{"compound": "bixbyite indium oxide", "system": "H at the O position (H(O)), defects of charge +1 at 1 × 10²⁰ cm⁻³, no scattering by free electrons or holes", "method": "r2SCAN + T-matrix and Boltzmann transport", "remark": "this method missed its lab check on dopants that give free carriers; the defect's scattering is probably a little low; rough, as an atom is too loosely held to be harmonic", "lattice thermal conductivity κL at 200 K [W/mK]": 15.1, "lattice thermal conductivity κL at 400 K [W/mK]": 7.85, "lattice thermal conductivity κL at 600 K [W/mK]": 5.55}
{"compound": "aluminum nitride", "system": "interstitial Ta (Taᵢ), q = +5, defect density 1×10²⁰ cm⁻³, without phonon-carrier scattering, orientational average", "method": "HSE06 (partly with r2SCAN force constants) + T-matrix and Boltzmann transport", "remark": "the same calculation in r2SCAN missed its lab check on dopants that give free carriers; the defect's scattering is probably a little low", "lattice thermal conductivity κL at 200 K [W/mK]": 89.4, "lattice thermal conductivity κL at 400 K [W/mK]": 61.3, "lattice thermal conductivity κL at 600 K [W/mK]": 49.4}
{"compound": "c-boron phosphide", "system": "O at the P position (O(P)), 1 × 10²⁰ cm⁻³ neutral defects, each with 1 unpaired spin", "method": "r2SCAN + T-matrix and Boltzmann transport", "remark": "this method missed its lab check; leaves out scattering by the defect's spin or reorientation", "lattice thermal conductivity κL at 200 K [W/mK]": 385, "lattice thermal conductivity κL at 400 K [W/mK]": 183, "lattice thermal conductivity κL at 600 K [W/mK]": 127}
{"compound": "α-alumina", "system": "In at the Al position (In(Al)), isotropic average, with 1e20 neutral defects per cm³", "method": "r2SCAN + T-matrix and Boltzmann transport", "remark": "this method missed its lab check", "lattice thermal conductivity κL at 200 K [W/mK]": 47.1, "lattice thermal conductivity κL at 400 K [W/mK]": 21.7, "lattice thermal conductivity κL at 600 K [W/mK]": 14.8}
{"compound": "aluminum arsenide", "system": "P at the As position (P(As)), defect conc. 1E20/cm³, charge 0", "method": "HSE06 (partly with r2SCAN force constants) + T-matrix and Boltzmann transport", "remark": "the same calculation in r2SCAN missed its lab check", "lattice thermal conductivity κL at 200 K [W/mK]": 94.6, "lattice thermal conductivity κL at 400 K [W/mK]": 48.7, "lattice thermal conductivity κL at 600 K [W/mK]": 32.2}
{"compound": "rutile tin dioxide", "system": "Ni at the Sn position (Ni(Sn)), isotropic average, with 1e20 neutral defects per cm³", "method": "PBEsol (partly with r2SCAN force constants) + T-matrix and Boltzmann transport", "remark": "the same calculation in r2SCAN missed its lab check", "lattice thermal conductivity κL at 200 K [W/mK]": 48.0, "lattice thermal conductivity κL at 400 K [W/mK]": 23.3, "lattice thermal conductivity κL at 600 K [W/mK]": 15.3}
{"compound": "silicon", "system": "Ru substitutional (Ru(Si)), defect conc. 1E20/cm³, charge 0", "method": "r2SCAN + T-matrix and Boltzmann transport", "remark": "this method missed its lab check", "lattice thermal conductivity κL at 200 K [W/mK]": 115, "lattice thermal conductivity κL at 400 K [W/mK]": 63.0, "lattice thermal conductivity κL at 600 K [W/mK]": 44.3}
{"compound": "gallium antimonide", "system": "Sn at the Ga position (Sn(Ga)), defects of charge +1 at 1 × 10²⁰ cm⁻³, no scattering by free electrons or holes", "method": "HSE06 (partly with r2SCAN force constants) + T-matrix and Boltzmann transport", "remark": "the same calculation in r2SCAN missed its lab check on dopants that give free carriers; the defect's scattering is probably a little low", "lattice thermal conductivity κL at 200 K [W/mK]": 47.9, "lattice thermal conductivity κL at 400 K [W/mK]": 24.5, "lattice thermal conductivity κL at 600 K [W/mK]": 15.9}
{"compound": "3C-silicon carbide", "space_group": "F4̄3m", "system": "Y at the Si position (Y(Si)), defects of charge -1 at 1 × 10²⁰ cm⁻³, no scattering by free electrons or holes", "method": "r2SCAN + T-matrix and Boltzmann transport", "remark": "this method missed its lab check on dopants that give free carriers; the defect's scattering is probably a little low; may not be converged in the phonon mesh", "lattice thermal conductivity κL at 200 K [W/mK]": 266, "lattice thermal conductivity κL at 400 K [W/mK]": 163, "lattice thermal conductivity κL at 600 K [W/mK]": 119}
{"compound": "gallium phosphide", "system": "Y at the Ga position (Y(Ga)), defect conc. 1E20/cm³, charge 0", "method": "PBEsol (partly with r2SCAN force constants) + T-matrix and Boltzmann transport", "remark": "the same calculation in r2SCAN missed its lab check; from a small supercell, whose images affect the defect strongly", "lattice thermal conductivity κL at 200 K [W/mK]": 42.5, "lattice thermal conductivity κL at 400 K [W/mK]": 24.0, "lattice thermal conductivity κL at 600 K [W/mK]": 17.2}
{"compound": "zinc oxide", "system": "Ta at the Zn position (Ta(Zn)), q = +3, defect density 1×10²⁰ cm⁻³, without phonon-carrier scattering, orientational average", "method": "PBEsol (partly with r2SCAN force constants) + T-matrix and Boltzmann transport", "remark": "the same calculation in r2SCAN missed its lab check on dopants that give free carriers; the defect's scattering is probably a little low", "lattice thermal conductivity κL at 200 K [W/mK]": 25.5, "lattice thermal conductivity κL at 400 K [W/mK]": 15.7, "lattice thermal conductivity κL at 600 K [W/mK]": 11.2}
{"compound": "zinc-blende GeSi", "space_group": "F-43m", "system": "Pt on Ge's site, ordered model, neutral, 1e20 defects/cm³", "method": "r2SCAN + T-matrix and Boltzmann transport", "remark": "this method missed its lab check; rough, as its electronic state depends on the k-points; the real, disordered material conducts heat much less well; rough, as an atom is too loosely held to be harmonic", "lattice thermal conductivity κL at 200 K [W/mK]": 20.0, "lattice thermal conductivity κL at 400 K [W/mK]": 17.2, "lattice thermal conductivity κL at 600 K [W/mK]": 14.9}